First-principles data

N1 O2 Sr1 Ta1 in Ima2
functional: DFT-r2SCAN
electron effective mass along the a axis: 0.32 mₑ
effective electron mass in the b direction: 0.49 mₑ
c-axis electron effective mass: 1.5 mₑ